Calculated properties

Crystal  Symmetry  Method  Result
La₂CoZnN  No. 123  r2SCAN  absorptive part of the interband relative permittivity at 0.5 eV 44; absorptive part of the interband relative permittivity at 0.75 eV 38; absorptive part of the interband relative permittivity at 1 eV 29; absorptive part of the interband relative permittivity at 1.25 eV 23; absorptive part of the interband relative permittivity at 1.5 eV 23; absorptive part of the interband relative permittivity at 2 eV 17
Sc₄BiSb₃  No. 139  r2SCAN+rVV10  absorptive part of the interband relative permittivity at 0.5 eV 5.0; absorptive part of the interband relative permittivity at 0.75 eV 4.6; absorptive part of the interband relative permittivity at 1 eV 14; absorptive part of the interband relative permittivity at 1.25 eV 17; absorptive part of the interband relative permittivity at 1.5 eV 18; absorptive part of the interband relative permittivity at 2 eV 16
Sc₂Rh₅InB₂  No. 127  r2SCAN  absorptive part of the interband relative permittivity at 3 eV 14; absorptive part of the interband relative permittivity at 5 eV 11
ScCu5Ga2  P4/mmm  r2SCAN  absorptive part of the interband relative permittivity at 0.5 eV 43; absorptive part of the interband relative permittivity at 0.75 eV 44; absorptive part of the interband relative permittivity at 1 eV 41; absorptive part of the interband relative permittivity at 1.25 eV 37; absorptive part of the interband relative permittivity at 1.5 eV 30; absorptive part of the interband relative permittivity at 2 eV 12
La₂Au₄ZnGa₃  No. 115  r2SCAN  absorptive part of the interband relative permittivity at 0.5 eV 87; absorptive part of the interband relative permittivity at 0.75 eV 46; absorptive part of the interband relative permittivity at 1 eV 29; absorptive part of the interband relative permittivity at 1.25 eV 23; absorptive part of the interband relative permittivity at 1.5 eV 20; absorptive part of the interband relative permittivity at 2 eV 16
Y₄ZnS₂  No. 63  r2SCAN  absorptive part of the interband relative permittivity at 3 eV 6.9; absorptive part of the interband relative permittivity at 5 eV 6.0
Y₂Pd₃ZnGa₄  No. 115  r2SCAN  absorptive part of the interband relative permittivity at 0.5 eV 88; absorptive part of the interband relative permittivity at 0.75 eV 47; absorptive part of the interband relative permittivity at 1 eV 32; absorptive part of the interband relative permittivity at 1.25 eV 22; absorptive part of the interband relative permittivity at 1.5 eV 15; absorptive part of the interband relative permittivity at 2 eV 9.4
Ti₃TaRh₂  No. 123  r2SCAN  absorptive part of the interband relative permittivity at 3 eV 19; absorptive part of the interband relative permittivity at 5 eV 10
BaNi₂Al₉  No. 191  r2SCAN  absorptive part of the interband relative permittivity at 3 eV 19; absorptive part of the interband relative permittivity at 5 eV 5.9
ordered Ta₀.₅Nb₂.₅Ru  No. 139  r2SCAN  absorptive part of the interband relative permittivity at 0.5 eV 79; absorptive part of the interband relative permittivity at 0.75 eV 68; absorptive part of the interband relative permittivity at 1 eV 52; absorptive part of the interband relative permittivity at 1.25 eV 45; absorptive part of the interband relative permittivity at 1.5 eV 50; absorptive part of the interband relative permittivity at 2 eV 45
Mg₂AgIn  No. 123  r2SCAN  absorptive part of the interband relative permittivity at 3 eV 6.4; absorptive part of the interband relative permittivity at 5 eV 1.7
MgRh₂Al₂  No. 127  r2SCAN  absorptive part of the interband relative permittivity at 0.5 eV 42; absorptive part of the interband relative permittivity at 0.75 eV 25; absorptive part of the interband relative permittivity at 1 eV 21; absorptive part of the interband relative permittivity at 1.25 eV 18; absorptive part of the interband relative permittivity at 1.5 eV 15; absorptive part of the interband relative permittivity at 2 eV 15
Mn₂CuAl  No. 99  r2SCAN  absorptive part of the interband relative permittivity at 3 eV 13; absorptive part of the interband relative permittivity at 5 eV 11
BaY₂Se₃  No. 164  r2SCAN+rVV10  absorptive part of the interband relative permittivity at 3 eV 0.85; absorptive part of the interband relative permittivity at 5 eV 6.1
LaMgCu  No. 189  r2SCAN  absorptive part of the interband relative permittivity at 3 eV 7.8; absorptive part of the interband relative permittivity at 5 eV 5.3
Hf₆PtAs₂  No. 189  r2SCAN  absorptive part of the interband relative permittivity at 0.5 eV 46; absorptive part of the interband relative permittivity at 0.75 eV 32; absorptive part of the interband relative permittivity at 1 eV 28; absorptive part of the interband relative permittivity at 1.25 eV 25; absorptive part of the interband relative permittivity at 1.5 eV 28; absorptive part of the interband relative permittivity at 2 eV 26
Pd₅Zn  No. 155  r2SCAN  absorptive part of the interband relative permittivity at 3 eV 12; absorptive part of the interband relative permittivity at 5 eV 5.7
Fe4Al2C  I41/amd  r2SCAN  absorptive part of the interband relative permittivity at 0.5 eV 56; absorptive part of the interband relative permittivity at 0.75 eV 34; absorptive part of the interband relative permittivity at 1 eV 31; absorptive part of the interband relative permittivity at 1.25 eV 24; absorptive part of the interband relative permittivity at 1.5 eV 23; absorptive part of the interband relative permittivity at 2 eV 18
Pd₅AgBi₂  No. 139  r2SCAN  absorptive part of the interband relative permittivity at 3 eV 12; absorptive part of the interband relative permittivity at 5 eV 5.9
HfB  No. 63  r2SCAN  absorptive part of the interband relative permittivity at 3 eV 8.7; absorptive part of the interband relative permittivity at 5 eV 10
Ti₄NbPt₅  No. 123  r2SCAN  absorptive part of the interband relative permittivity at 3 eV 16; absorptive part of the interband relative permittivity at 5 eV 12
SrCoAl₆  No. 123  r2SCAN  absorptive part of the interband relative permittivity at 0.5 eV 82; absorptive part of the interband relative permittivity at 0.75 eV 46; absorptive part of the interband relative permittivity at 1 eV 23; absorptive part of the interband relative permittivity at 1.25 eV 15; absorptive part of the interband relative permittivity at 1.5 eV 10; absorptive part of the interband relative permittivity at 2 eV 21
HfNbCAs  No. 164  r2SCAN  absorptive part of the interband relative permittivity at 3 eV 14; absorptive part of the interband relative permittivity at 5 eV 11
Hf4CuSi4  C2/m  r2SCAN  absorptive part of the interband relative permittivity at 3 eV 15; absorptive part of the interband relative permittivity at 5 eV 12